Computed values

CH3O-covered Si-terminated Mo5Si3(110), slab cell with a surface area of 1.01 nm² by RPBE//rev-vdW-DF2 (remark: not checked against measurements; the surface itself rearranges; may be far too high, as forms that rebuild the surface were set aside) => mean formation energy per adsorbate (12.9 per nm², against CH4(g), H2O(g) and H2(g)) 1.99 eV
an adlayer of OH on Co/Si-terminated CoSi2(110), 1.21 nm² cell by rev-vdW-DF2 (remark: not checked against measurements) => mean formation energy per adsorbate (0.8 per nm², against H2O(g) and H2(g)) -1.02 eV, mean formation energy per adsorbate (3.3 per nm², against H2O(g) and H2(g)) -0.96 eV, mean formation energy per adsorbate (8.2 per nm², against H2O(g) and H2(g)) -0.91 eV, mean formation energy per adsorbate (13.2 per nm², against H2O(g) and H2(g)) -0.84 eV
an adlayer of iPr-amd on Cu(111), 1.41 nm² cell, iPr-amd: N,N'-diisopropylacetamidinate by optB88-vdW//rev-vdW-DF2 (remark: not checked against measurements) => mean formation energy per adsorbate (0.7 per nm², against CH4(g), NH3(g) and H2(g)) 5.78 eV, mean formation energy per adsorbate (1.4 per nm², against CH4(g), NH3(g) and H2(g)) 5.68 eV, mean formation energy per adsorbate (2.1 per nm², against CH4(g), NH3(g) and H2(g)) 6.22 eV
atomic silicon adsorbed as a layer on Ni/Si-terminated NiSi(111), slab cell with a surface area of 1.16 nm² by RPBE//rev-vdW-DF2 (remark: not checked against measurements; at best metastable in rev-vdW-DF2) => mean formation energy per adsorbate (13.8 per nm², against SiH4(g) and H2(g)) 0.07 eV, mean formation energy per adsorbate (15.5 per nm², against SiH4(g) and H2(g)) 0.17 eV
atomic chlorine on Ni-terminated delta-Ni2Si(100) (axes b < a < c), slab cell with a surface area of 1.05 nm² by RPBE//rev-vdW-DF2 (remark: not checked against measurements; the surface itself rearranges; a forced packing, past saturation) => mean formation energy per adsorbate (13.4 per nm², against Cl2(g)) -0.41 eV
atomic hydrogen adsorbed as a layer on Al/Sc-terminated Al3Sc(111), slab cell with a surface area of 1.16 nm² by r2SCAN+rVV10//rev-vdW-DF2 (remark: not checked against measurements) => mean formation energy per adsorbate (0.9 per nm², against H2(g)) -0.51 eV, mean formation energy per adsorbate (3.4 per nm², against H2(g)) -0.47 eV, mean formation energy per adsorbate (6.9 per nm², against H2(g)) -0.42 eV, mean formation energy per adsorbate (10.3 per nm², against H2(g)) -0.34 eV, mean formation energy per adsorbate (13.8 per nm², against H2(g)) -0.28 eV, mean formation energy per adsorbate (17.2 per nm², against H2(g)) -0.17 eV
adlayer of atomic Si on Mo/Si-terminated tetragonal MoSi2(110), slab cell with a surface area of 1.25 nm² by RPBE//rev-vdW-DF2 (remark: not checked against measurements; at best metastable in rev-vdW-DF2) => mean formation energy per adsorbate (15.2 per nm², against SiH4(g) and H2(g)) -0.06 eV, mean formation energy per adsorbate (16.0 per nm², against SiH4(g) and H2(g)) -0.02 eV, mean formation energy per adsorbate (16.8 per nm², against SiH4(g) and H2(g)) 0.06 eV
Ti/C49-TiSi2(021) (atomic adlayer, Si-terminated substrate, a < c < b), slab cell with a surface area of 1.36 nm² by optB88-vdW//rev-vdW-DF2 (remark: not checked against measurements) => mean formation energy per adsorbate (0.7 per nm², against Ti(s)) -0.43 eV, mean formation energy per adsorbate (3.7 per nm², against Ti(s)) -0.24 eV, mean formation energy per adsorbate (18.4 per nm², against Ti(s)) -0.05 eV
atomic P adlayer on Pt(111), slab cell with a surface area of 1.29 nm² by r2SCAN+rVV10//rev-vdW-DF2 => mean formation energy per adsorbate (0.8 per nm², against PH3(g) and H2(g)) -2.55 eV, mean formation energy per adsorbate (2.3 per nm², against PH3(g) and H2(g)) -2.42 eV, mean formation energy per adsorbate (4.7 per nm², against PH3(g) and H2(g)) -2.29 eV, mean formation energy per adsorbate (5.4 per nm², against PH3(g) and H2(g)) -2.17 eV, mean formation energy per adsorbate (6.2 per nm², against PH3(g) and H2(g)) -2.02 eV, mean formation energy per adsorbate (7.0 per nm², against PH3(g) and H2(g)) -1.89 eV
CoSi(100) (Co/Si termination) with an N,N'-dimethylacetamidinate adlayer, 1.56 nm² cell, Me-amd: N,N'-dimethylacetamidinate by optB88-vdW//rev-vdW-DF2 (remark: not checked against measurements; at best metastable in rev-vdW-DF2; a forced packing, past saturation) => mean formation energy per adsorbate (4.5 per nm², against CH4(g), NH3(g) and H2(g)) 3.53 eV
SiCl adsorbed on Mo(111), slab cell with a surface area of 1.2 nm² by RPBE//rev-vdW-DF2 (remark: at best metastable in rev-vdW-DF2) => mean formation energy per adsorbate (9.2 per nm², against SiH4(g), HCl(g) and H2(g)) -1.78 eV, mean formation energy per adsorbate (11.6 per nm², against SiH4(g), HCl(g) and H2(g)) -1.31 eV
adlayer of CH3C on Si-terminated IrSi(011) (axes b < a < c), slab cell with a surface area of 1.57 nm² by RPBE//rev-vdW-DF2 (remark: not checked against measurements; the surface itself rearranges; at best metastable in rev-vdW-DF2) => mean formation energy per adsorbate (10.2 per nm², against CH4(g) and H2(g)) 3.72 eV
I overlayer of adatoms on Si-terminated NiSi2(111), slab cell with a surface area of 1.15 nm² by r2SCAN+rVV10//rev-vdW-DF2 (remark: not checked against measurements) => mean formation energy per adsorbate (0.9 per nm², against I2(g)) -1.54 eV, mean formation energy per adsorbate (1.7 per nm², against I2(g)) -1.55 eV, mean formation energy per adsorbate (2.6 per nm², against I2(g)) -1.52 eV, mean formation energy per adsorbate (3.5 per nm², against I2(g)) -1.46 eV, mean formation energy per adsorbate (4.3 per nm², against I2(g)) -1.41 eV, mean formation energy per adsorbate (5.2 per nm², against I2(g)) -1.36 eV
CH3CH(CH2)CH3-covered Al-terminated Al3Ta(110), slab cell with a surface area of 1.4 nm² by RPBE//rev-vdW-DF2 (remark: not checked against measurements) => mean formation energy per adsorbate (5.0 per nm², against CH4(g) and H2(g)) 3.98 eV, mean formation energy per adsorbate (5.7 per nm², against CH4(g) and H2(g)) 4.48 eV
atomic C adlayer on Ir(211), slab cell with a surface area of 1.09 nm² by RPBE//rev-vdW-DF2 (remark: lies above a mixture of thinner and denser layers in rev-vdW-DF2) => mean formation energy per adsorbate (6.4 per nm², against CH4(g) and H2(g)) 2.03 eV
adlayer of N(CH3)2 on Al-terminated γ-TiAl(110), slab cell with a surface area of 1.37 nm² by rev-vdW-DF2 (remark: not checked against measurements; the surface itself rearranges; at best metastable in rev-vdW-DF2; may be far too high, as forms that rebuild the surface were set aside) => mean formation energy per adsorbate (7.3 per nm², against CH4(g), NH3(g) and H2(g)) 2.07 eV
an adlayer of NH on N-terminated ε-TaN(10-11), 1.12 nm² cell by optB88-vdW//rev-vdW-DF2 (remark: not checked against measurements; the surface itself rearranges; lies above a mixture of thinner and denser layers in rev-vdW-DF2) => mean formation energy per adsorbate (10.7 per nm², against NH3(g) and H2(g)) -0.10 eV
Ru overlayer of adatoms on Al-terminated RuAl(100), slab cell with a surface area of 1.07 nm² by RPBE//rev-vdW-DF2 (remark: not checked against measurements; at best metastable in rev-vdW-DF2) => mean formation energy per adsorbate (22.3 per nm², against Ru(s)) 0.40 eV
adlayer of CH3C on Si-terminated PtSi(011) (axes b < a < c), slab cell with a surface area of 1.58 nm² by optB88-vdW//rev-vdW-DF2 (remark: not checked against measurements; the surface itself rearranges; at best metastable in rev-vdW-DF2) => mean formation energy per adsorbate (5.1 per nm², against CH4(g) and H2(g)) 2.39 eV, mean formation energy per adsorbate (8.2 per nm², against CH4(g) and H2(g)) 2.51 eV
an adlayer of CH3O on Mo/N-terminated β-Mo2N(001), 1.08 nm² cell by optB88-vdW//rev-vdW-DF2 (remark: not checked against measurements) => mean formation energy per adsorbate (9.3 per nm², against CH4(g), H2O(g) and H2(g)) -0.06 eV, mean formation energy per adsorbate (11.1 per nm², against CH4(g), H2O(g) and H2(g)) 0.24 eV
SiH-covered Si-terminated NbSi2(10-12), slab cell with a surface area of 1.53 nm² by optB88-vdW//rev-vdW-DF2 (remark: not checked against measurements) => mean formation energy per adsorbate (0.7 per nm², against SiH4(g) and H2(g)) -0.62 eV, mean formation energy per adsorbate (2.0 per nm², against SiH4(g) and H2(g)) -0.67 eV, mean formation energy per adsorbate (3.9 per nm², against SiH4(g) and H2(g)) -0.65 eV, mean formation energy per adsorbate (5.9 per nm², against SiH4(g) and H2(g)) -0.54 eV, mean formation energy per adsorbate (7.8 per nm², against SiH4(g) and H2(g)) -0.42 eV, mean formation energy per adsorbate (9.8 per nm², against SiH4(g) and H2(g)) -0.34 eV
Rh(211) surface with adsorbed single Rh atoms, slab cell with a surface area of 1.07 nm² by optB88-vdW//rev-vdW-DF2 (remark: not checked against measurements; at best metastable in rev-vdW-DF2; a forced packing, past saturation) => mean formation energy per adsorbate (17.8 per nm², against Rh(s)) 0.26 eV
an adlayer of CH2CHCH2 on Al/Ni-terminated NiAl(110), 0.94 nm² cell by rev-vdW-DF2 (remark: not checked against measurements) => mean formation energy per adsorbate (1.1 per nm², against CH4(g) and H2(g)) 2.89 eV, mean formation energy per adsorbate (2.1 per nm², against CH4(g) and H2(g)) 2.97 eV, mean formation energy per adsorbate (3.2 per nm², against CH4(g) and H2(g)) 3.01 eV, mean formation energy per adsorbate (4.3 per nm², against CH4(g) and H2(g)) 3.03 eV, mean formation energy per adsorbate (5.3 per nm², against CH4(g) and H2(g)) 3.31 eV, mean formation energy per adsorbate (8.5 per nm², against CH4(g) and H2(g)) 3.82 eV
OH adsorbed on Co(0001), slab cell with a surface area of 0.85 nm² by optB88-vdW//rev-vdW-DF2 (remark: not checked against measurements; at best metastable in rev-vdW-DF2) => mean formation energy per adsorbate (11.8 per nm², against H2O(g) and H2(g)) -0.33 eV, mean formation energy per adsorbate (14.1 per nm², against H2O(g) and H2(g)) -0.21 eV
an adlayer of atomic Ti on Al-terminated Al3Ti(110), 1.4 nm² cell by RPBE//rev-vdW-DF2 (remark: not checked against measurements; lies above a mixture of thinner and denser layers in rev-vdW-DF2; may include the slab's own magnetism; the program warned about an electronic state) => mean formation energy per adsorbate (11.4 per nm², against Ti(s)) 0.25 eV
CH3O-covered Ru/Si-terminated RuSi(110) in the CsCl structure, slab cell with a surface area of 0.97 nm² by RPBE//rev-vdW-DF2 (remark: not checked against measurements) => mean formation energy per adsorbate (1.0 per nm², against CH4(g), H2O(g) and H2(g)) 1.17 eV, mean formation energy per adsorbate (2.1 per nm², against CH4(g), H2O(g) and H2(g)) 1.34 eV, mean formation energy per adsorbate (4.1 per nm², against CH4(g), H2O(g) and H2(g)) 1.37 eV, mean formation energy per adsorbate (5.1 per nm², against CH4(g), H2O(g) and H2(g)) 1.43 eV, mean formation energy per adsorbate (6.2 per nm², against CH4(g), H2O(g) and H2(g)) 1.44 eV, mean formation energy per adsorbate (8.2 per nm², against CH4(g), H2O(g) and H2(g)) 1.57 eV
Cl-adsorbed RhSi(011) (MnP-type, Si-terminated, axes b < a < c), slab cell with a surface area of 1.58 nm² by r2SCAN+rVV10//rev-vdW-DF2 (remark: not checked against measurements) => mean formation energy per adsorbate (8.8 per nm², against Cl2(g)) -2.00 eV, mean formation energy per adsorbate (10.1 per nm², against Cl2(g)) -1.94 eV
atomic chlorine adsorbed as a layer on Al/Co-terminated CoAl(110), slab cell with a surface area of 0.91 nm² by optB88-vdW//rev-vdW-DF2 (remark: not checked against measurements) => mean formation energy per adsorbate (1.1 per nm², against Cl2(g)) -2.38 eV, mean formation energy per adsorbate (3.3 per nm², against Cl2(g)) -2.42 eV, mean formation energy per adsorbate (4.4 per nm², against Cl2(g)) -2.45 eV, mean formation energy per adsorbate (6.6 per nm², against Cl2(g)) -2.25 eV, mean formation energy per adsorbate (7.7 per nm², against Cl2(g)) -2.15 eV, mean formation energy per adsorbate (8.8 per nm², against Cl2(g)) -2.11 eV
atomic Al adlayer on Ni(111), slab cell with a surface area of 0.85 nm² by optB88-vdW//rev-vdW-DF2 (remark: not checked against measurements; at best metastable in rev-vdW-DF2; lies above a mixture of thinner and denser layers in rev-vdW-DF2) => mean formation energy per adsorbate (16.5 per nm², against Al(s)) -0.59 eV
layer of CH adsorbed on the silicon-terminated (210) face of HfSi (indexed with b < c < a), slab cell with a surface area of 1.07 nm² by optB88-vdW//rev-vdW-DF2 (remark: not checked against measurements) => mean formation energy per adsorbate (11.2 per nm², against CH4(g) and H2(g)) 1.56 eV
NH2/ScSi(010) adlayer (Sc/Si-terminated substrate, cell axes c < a < b), slab cell with a surface area of 1.16 nm² by RPBE//rev-vdW-DF2 (remark: not checked against measurements; the surface itself rearranges; may be far too high, as forms that rebuild the surface were set aside) => mean formation energy per adsorbate (12.0 per nm², against NH3(g) and H2(g)) -0.17 eV, mean formation energy per adsorbate (12.9 per nm², against NH3(g) and H2(g)) -0.08 eV, mean formation energy per adsorbate (13.8 per nm², against NH3(g) and H2(g)) 0.02 eV
(CH3)3CN-covered Si-terminated Mo3Si(110), slab cell with a surface area of 1.35 nm² by RPBE//rev-vdW-DF2 (remark: not checked against measurements; the surface itself rearranges; a forced packing, past saturation) => mean formation energy per adsorbate (4.4 per nm², against CH4(g), NH3(g) and H2(g)) 5.30 eV, mean formation energy per adsorbate (5.2 per nm², against CH4(g), NH3(g) and H2(g)) 6.11 eV